According to PET-OMat-S (machine-learned potential), Al₂As₂GaP (space group #44) has an energy of mixing from Ga3PAs2 and Al3PAs2 in the Imm2 structure of 4.445 meV/atom.